DFT results

* W(110) (clean surface), tetrakis(dimethylamido)hafnium adsorbed on a full inhibitor layer of aniline (bound by aniline → C6H6N* + ½ H2; 2.7 per nm²), less one molecule per cell,, 1.48 nm² cell: r2SCAN+rVV10 (remark: not checked against measurements) adsorption energy of the intact molecule, negative when bound -1.08 eV
* methylated amorphous SiO2 (a model of SiOCH), with 2.8 Si-CH3 and 1.4 OH per nm², H2 adsorbed on a full inhibitor layer of butanoic acid (bound by nPrCOOH + OH* → C4H7O2* + H2O; 0.7 per nm²), 1.45 nm² cell: HSE06-D3(BJ)//r2SCAN+rVV10 (remark: r2SCAN+rVV10 missed its lab check on layers' densities and losses; one patch of a glass that a learned potential made; the slab may have a lower form) adsorption energy of the intact molecule, negative when bound -0.12 eV
* Cu(100) (clean surface), tetrakis(dimethylamido)hafnium adsorbed on a full inhibitor layer of aniline (bound by aniline → C6H6N* + ½ H2; 3.9 per nm²), less one molecule per cell,, 1.01 nm² cell: rev-vdW-DF2//r2SCAN+rVV10 (remark: not checked against measurements) adsorption energy of the intact molecule, negative when bound -0.93 eV
* Ru(0001) (clean surface), H2O adsorbed on a full inhibitor layer of pivalic acid (bound by tBuCOOH → C5H9O2* + ½ H2; 3.8 per nm²), 1.57 nm² cell: r2SCAN+rVV10 (remark: this method missed its lab check on layers' densities and losses) adsorption energy of the intact molecule, negative when bound -1.09 eV
* TiN(111) with a full monolayer of O at the next-layer N lattice sites and 1/3 ML H bonded to O, H2 adsorbed on a full inhibitor layer of trimethoxy(propyl)silane (bound by Si(nPr)(OMe)3 + H* → SiC5H13O2* + CH4O; 1.8 per nm²), 1.62 nm² cell: RPBE//r2SCAN+rVV10 (remark: r2SCAN+rVV10 missed its lab check on layers' densities and losses) adsorption energy of the intact molecule, negative when bound 0.12 eV
* amorphous Si$_{3}$N$_{4}$ with 4.3 NH$_{2}$ and 4.3 NH per 100 Å² of surface, tetrakis(dimethylamido)hafnium adsorbed on a full inhibitor layer of pinacolborane (bound by HBpin + H* → BC6H12O2* + H2; 1.7 per nm²), less one molecule per cell,, 1.16 nm² cell: ωB97M-V//r2SCAN+rVV10 (remark: not checked against measurements; crowded by its periodic images; one patch of a glass that a learned potential made; the slab has a lower form) adsorption energy of the intact molecule, negative when bound -1.55 eV
* a-HfO$_{2}$ (6.7 OH/nm²), tris(methylcyclopentadienyl)yttrium adsorbed on a full inhibitor layer of (dimethylamino)trimethylsilane (bound by SiMe3(NMe2) + H* → SiC3H9* + C2H7N; 2.5 per nm²), less one molecule per cell,, 1.19 nm² cell: r2SCAN+rVV10 (remark: not checked against measurements; one patch of a glass that a learned potential made) adsorption energy of the intact molecule, negative when bound -1.09 eV
* amorphous Al$_{2}$O$_{3}$ bearing 7.2 fluorine atoms per square nanometer, tricarbonyl(trimethylenemethane)ruthenium adsorbed on a full inhibitor layer of aniline (bound by aniline → aniline*; 0.9 per nm²), 1.11 nm² cell: rev-vdW-DF2//r2SCAN+rVV10 (remark: not checked against measurements; one patch of a glass that a learned potential made; the slab has a lower form) adsorption energy of the intact molecule, negative when bound -0.55 eV
* hydroxylated (-111) surface of monoclinic ZrO$_{2}$, with 4.5 bridging OH groups per nm², tetrakis(dimethylamido)hafnium adsorbed on a full inhibitor layer of acetylacetone (enol) (bound by Hacac + OH* → C5H7O2* + H2O; 3.0 per nm²), less one molecule per cell,, 1.33 nm² cell: HSE06-D3(BJ)//r2SCAN+rVV10 (remark: not checked against measurements; the reference layer relaxed to a lower form) adsorption energy of the intact molecule, negative when bound -1.21 eV